DFT results

Within rev-vdW-DF2//r2SCAN+rVV10, the etch step (*O)(*Si)(*SiCl)SiCl + HCl(g) → (*O)(*SiCl)SiCl2 + *SiH (HCl breaking the Si-Si back bond; O inserted in one of its back bonds) on Si(100)-(2×1):Cl with one Cl per dimer atom (simulation cell of 1.18 nm²) (remark: not checked against measurements) is found to have a reactant adsorption energy (negative if bound) of -0.14 eV and a ΔE_rxn from isolated reactants to product of -0.53 eV.

Within rev-vdW-DF2//r2SCAN+rVV10, the etch step (*O)3SiF + HCl(g) → (*O)2SiClF + *OH (HCl breaking the Si-O back bond) on amorphous SiO₂ surface with 1.4 free OH/nm² (Si center, neighbors before reaction F (1.58 Å), O (1.63 Å), O (1.63 Å) and O (1.65 Å), scission of the 1.65 Å bond, 1.45 nm² cell) (remark: not checked against measurements; one patch of a glass that a learned potential made; one site of one small amorphous model; the surface is metastable, as it has a lower form) is found to have a reactant adsorption energy (negative if bound) of -0.45 eV.

The reaction Mo(CO)6 → Mo(CO)5* + CO (neutral ligand's displacement) on hydroxylated monoclinic-phase HfO₂ (1̄11), OH site density 2.3 per nm² terminal plus 2.3 per nm² bridging (A = 1.31 nm² per surface cell) was studied in rev-vdW-DF2//r2SCAN+rVV10 (remark: not checked against measurements; a more strongly bound state lies off this path), where its adsorption energy before reaction (negative if bound) equals -0.64 eV.

Within RPBE//r2SCAN+rVV10, the etch step (*Ge)(*GeH)(*Si)SiF + HF(g) → (*Ge)(*GeH)SiF2 + *SiH (HF breaking the Si-Si back bond) on Si₀.₅Ge₀.₅(100)(2×1) with two H per dimer (one on each atom) (attack on the 2.36 Å bond of Si, initial distances to F, Si, Ge and Ge of 1.61, 2.36, 2.40 and 2.46 Å respectively, 1.22 nm² slab cell) (remark: not checked against measurements; one random arrangement of the alloy) is found to have a reactant adsorption energy (negative if bound) of -0.06 eV and a ΔE_rxn from isolated reactants to product of -0.49 eV.